## KInAs (P-1)
HSE06 results
cell length a: 11.15 Å
b: 4.348 Å
length of lattice vector c: 7.900 Å
ρ: 4.040 g cm⁻³
average nearest-neighbor distance: 2.921 Å
mean As–neighbor distance (3 nearest neighbors): 2.743 Å

## WMo4Se10 (Cm)
PET-OMat-S+D3(BJ) (machine-learned potential) results
G_VRH: 34.84 GPa
polycrystalline Young's modulus (Hill): 86.26 GPa
Poisson's ratio (Hill): 0.238